crystal; symmetry; theory; net magnetic moment μ [μ_B/atom]
KNa2Au3Se3; P2_1/m; r²SCAN; 0.0
CuPS4; C2/c; r2SCAN+rVV10; 0.0